Calculated properties

| Formula | Case | Theory | Remark | Shortest C-H bond distance [Å] | Maximum bond distance r_max(C–H) [Å] | Vertical distance above the highest heavy atom of the adsorbate-free surface [Å] |
|---|---|---|---|---|---|---|
| AlN (0001) face with adsorbed fluorine (F/top-layer Al atomic ratio = 0.75) | C atom (bonded to 2 H, C and Zn, and to Al of the surface; C-C 1.57 Å, C-Zn 1.96 Å, C-surface Al 2.20 Å) of intact adsorbed ZnEt2, coverage 1.00 per nm² | r²SCAN+rVV10 | the slab has an unscreened polarization field; at best metastable, as a reacted form is lower; a bond of the surface opens | 1.09 | 1.10 | 0.4 |